Simulation summary

Calculations on YIO4 (Pc) with HSE06 yield a calculated least direct gap of 3.90 eV and a density of 5.84 g/cm³.
Calculations on Na2CdGeO4 (Pc, monoclinic) with HSE06 yield a calculated least direct gap of 3.98 eV.